Crystal  Symmetry  Theory  Maximum magnetic moment on an individual atom [Bohr magnetons]  Magnetic polarization J [T]  Absolute spin polarisation at the Fermi level [%]  E(lowest non-FM order) − E(FM) [meV per magnetic atom]
zirconium iron silicide (Zr2Fe3Si)  P63/mmc, hexagonal  DFT (r2SCAN)  2.23  0.59  31  9